DFT results

Compound & Symmetry & Case & Functional & Cleavage energy [J/m2] \\
\hline
As2SSe2 & R-3m, no. 166 & two-dimensional (2D) nanosheet, 1 layer & r2SCAN+D3(BJ) & 0.34 \\
SiP & R3m, no. 160 & two-dimensional (2D) nanosheet, 2 layers & rVV10 & 0.39 \\
In2PbF4 & I4/mmm, no. 139 & two-dimensional (2D) nanosheet, 4 layers & rVV10 & 0.46 \\
Hf2VS3Se3 & Cm & sheet, 1 layer & rVV10 & 0.42 \\
SbSeCl & P63mc, no. 186 & two-dimensional (2D) nanosheet, 1 layer & HSE06+D3 & 0.19 \\
HfS2 & R-3m, no. 166 & two-dimensional (2D) nanosheet, 1 layer & r2SCAN+rVV10 & 0.26 \\
H3CdSI3 & P1, no. 1 & two-dimensional (2D) nanosheet, 4 layers & r2SCAN+D3(BJ) & 0.18 \\
Cu2SnCl6 & R3, no. 146 & two-dimensional (2D) nanosheet, 4 layers & HSE06+D3 & 0.20 \\
Sr2SnI6 & C2/m & sheet, 1 layer & rVV10 & 0.22 \\
GaSeF & Pnnm, no. 58 & two-dimensional (2D) nanosheet, 1 layer & HSE06+D3 & 0.28 \\
HfTiSe2Te2 & Cm, no. 8 & two-dimensional (2D) nanosheet, 2 layers & rVV10 & 0.44 \\
InSbSe3 & Cmc21 & sheet, 1 layer & r2SCAN+D3(BJ) & 0.30 \\